Simulation summary

Within r2SCAN+rVV10, Rb3TaTeSe3 (R3m) is found to have an average atomic basin volume of rubidium from Bader analysis of 29.9 Å^3, an average atomic basin volume of tantalum from Bader analysis of 16.9 Å^3, an average atomic basin volume of tellurium from Bader analysis of 52.0 Å^3 and an average atomic basin volume of selenium from Bader analysis of 44.0 Å^3.
Within r2SCAN, ScZr2Zn (Cm) is found to have an EFG V$_{zz}$ (Sc) of -0.75 ×10²¹ V/m², an electric field gradient asymmetry η at the scandium nucleus of 0.27, an abs(C$_Q$) for Sc of 4.01 MHz, a Sc NQR frequency ν$_{NQR}$ (highest line) of 0.853 MHz, an EFG V$_{zz}$ (Zn) of -2.52 ×10²¹ V/m² and an electric field gradient asymmetry η at the zinc nucleus of 0.46.
Within r2SCAN, La3MgZn8 (R3m) is found to have an imaginary part of the dielectric constant due to interband transitions at 3 eV of 9.8 and an imaginary part of the dielectric constant due to interband transitions at 5 eV of 6.0.
Na2BeSi2O6 (Fdd2) was studied in r2SCAN shifted to the HSE06 gap, where its long-wavelength limit of the optical refractive index n$_∞$ equals 1.53, its ε$_∞$ equals 2.36, its n at 589 nm equals 1.54, its double refraction at long wavelengths equals 0.003, its optical anisotropy Δn (589 nm) equals 0.003 and its Abbe's number equals 79. Experimentally, Na2BeSi2O6 (Fdd2) has a refractive index of 1.549 (chkalovite, at 589 nm, single listed index) and a size of the birefringence of 0.005 (chkalovite, single crystal).
NbMnCo$_4$ (F-43m, #216) was studied in r2SCAN, where its Nb 4d electron count per atom (filled states) equals 4.5, its barycentre of the filled part of the Nb 4d band referenced to the Fermi energy equals -2.92 eV, its Mn 3d electron count per atom (filled states) equals 5.6, its barycentre of the filled part of the Mn 3d band referenced to the Fermi energy equals -2.74 eV, its Co 3d electron count per atom (filled states) equals 7.8 and its barycentre of the filled part of the Co 3d band referenced to the Fermi energy equals -2.81 eV.
Within r2SCAN shifted to the HSE06 gap, MgCdO2 (I-42d) is found to have a computed onset–gap separation (E$_{onset}$ − E$_{gap}$) of 0.04 eV, a direct absorption edge (α = 10 μm⁻¹) of 3.32 eV, an α$_{dir}$(589 nm) of 0.00 per μm and an ideal solar cell efficiency η (thickness L = 0.5 μm, direct absorption) of 8.7 %.
C$_4$H$_3$BrN$_2$O (P2$_1$/c, #14) was studied in r2SCAN+rVV10, where its average net Bader charge per C atom equals 0.76 e, its average net Bader charge per H atom equals 0.28 e, its average net Bader charge per O atom equals -1.25 e, its average net Bader charge per N atom equals -1.31 e and its average net Bader charge per Br atom equals 0.00 e.
Ce$_2$Ir$_2$Pb (P4/mbm, #127) was studied in r2SCAN, where its Pb 6s electron count per atom (filled states) equals 1.5, its barycentre of the filled part of the Pb 6s band referenced to the Fermi energy equals -8.95 eV, its Pb 6p electron count per atom (filled states) equals 2.4 and its barycentre of the filled part of the Pb 6p band referenced to the Fermi energy equals -2.70 eV.
BaYF5 (P4/mmm) was studied in r2SCAN, where its EFG V$_{zz}$ (Ba) equals 1.92 ×10²¹ V/m², its electric field gradient asymmetry η at the barium nucleus equals 0.00, its abs(C$_Q$) for Ba equals 11.0 MHz, its Ba NQR frequency ν$_{NQR}$ (highest line) equals 5.48 MHz, its EFG V$_{zz}$ (Y) equals 3.10 ×10²¹ V/m² and its electric field gradient asymmetry η at the yttrium nucleus equals 0.00.
Within r2SCAN+rVV10, Tl3Sr2UTe6 (C2/m) is found to have an effective mass of electrons of 4.60 m_0.
BaCo$_2$Cl$_6$ (C2/c, #15) was studied in r2SCAN+U+rVV10, where its energy above the convex hull equals 94 meV per atom and its mass density equals 3.15 g/cm3.
Within r2SCAN+rVV10, C11H11BrO2 (P-1) is found to have a NN C–H separation of 1.08 angstrom, a NN C–O separation of 1.22 angstrom, a C–C nearest-neighbor distance of 1.34 angstrom and a NN C–Br separation of 2.00 angstrom.